Formula; Space group; Theory; Result
Fe3Ge2Sr; P63/mmc; r2SCAN; "G 49.6 GPa; modulus of elasticity in tension 124 GPa; transverse contraction ratio 0.24; density ρ 6.26 g/cc; B 79.3 GPa; elastic anisotropy (universal index) 0.15"
LiCrP2O7 (lithium chromium pyrophosphate); C2; r2SCAN+U; "P–O nearest-neighbor distance 1.50 angstrom; Cr–O nearest-neighbor distance 1.96 angstrom; Li–O nearest-neighbor distance 2.06 angstrom"
Co2NiRh; I4/mmm; r2SCAN; "Co–Ni nearest-neighbor distance 2.55 angstrom; Co–Rh nearest-neighbor distance 2.55 angstrom"
Pd2Y; Cmcm; r2SCAN; "ε2 at 0.5 eV excluding the intraband (Drude) term 19; ε2 at 0.75 eV excluding the intraband (Drude) term 21; ε2 at 1 eV excluding the intraband (Drude) term 22; ε2 at 1.25 eV excluding the intraband (Drude) term 17; ε2 at 1.5 eV excluding the intraband (Drude) term 16; ε2 at 2 eV excluding the intraband (Drude) term 14"
Ag4ScY3; P4/mmm; r2SCAN; "ε1 at 633 nm -3.6; imaginary part of the dielectric function at 633 nm 6.4"
Ni4RhTa; F-43m; r2SCAN; "logarithmic derivative of the magnetic moment with respect to volume 2.54; B 252 GPa"
CaCd2O3; P-3m1; r2SCAN; "average partial charge on calcium by Bader partitioning 1.54 e; average partial charge on cadmium by Bader partitioning 1.23 e; average partial charge on oxygen by Bader partitioning -1.33 e"
Al8PdSc2; P4/mmm; r2SCAN; "mean atoms-in-molecules (AIM) basin volume for Sc 11.6 Å³; mean atoms-in-molecules (AIM) basin volume for Pd 33.9 Å³; mean atoms-in-molecules (AIM) basin volume for Al 16.4 Å³"
Ba3Ag2Zn2P4; P-3m1; r2SCAN+rVV10; "absorption cross section per unit volume of a small sphere in water from 400 to 700 nm 9.2 μm²/μm³; absorption cross section per unit volume of a small sphere in water from 700 to 1350 nm 0.61 μm²/μm³"
Sc2Zn; Cmcm; r2SCAN; "absorption cross section per unit volume of a small sphere in water from 400 to 700 nm 19 μm²/μm³; absorption cross section per unit volume of a small sphere in water from 700 to 1350 nm 6.7 μm²/μm³"
FePd2Pt5; I4/mmm; r2SCAN; "absorption cross section per unit volume of a small sphere in water from 400 to 700 nm 11 μm²/μm³; absorption cross section per unit volume of a small sphere in water from 700 to 1350 nm 2.3 μm²/μm³"
AuB2Zr2; Cmmm; r2SCAN; "mean atoms-in-molecules (AIM) basin volume for Zr 13.1 Å³; mean atoms-in-molecules (AIM) basin volume for Au 24.3 Å³; mean atoms-in-molecules (AIM) basin volume for B 10.5 Å³"
Ba3Ga2Ge4; C2/m; r2SCAN; "electric field gradient (EFG) Vzz at gallium nuclei 0.72 ×10²¹ V/m²; EFG asymmetry parameter η at the Ga site 0.55; abs(CQ) for Ga 2.96 MHz; position of the highest-frequency peak in the gallium NQR spectrum 1.55 MHz"
BaCa6O17P4; R-3m; r2SCAN shifted to the HSE06 gap; "threshold energy for direct absorption of 1 per micrometer 6.20 eV; theoretical E_onset − Eg 0.13 eV; threshold energy for direct absorption of 10 per micrometer 7.53 eV; direct absorption coefficient at 589 nm 0.00 per μm; ideal solar cell efficiency for a 0.5 μm thick absorber with direct absorption only 0.0 %"
Bi4SrTi3; Fmmm; r2SCAN+rVV10; "spectral width of the indefinite-permittivity range 0.03 eV; average imaginary part of the interband relative permittivity (800–2500 nm) 24"
HgP2; P-3m1; r2SCAN+rVV10; V/N 23 A^3/atom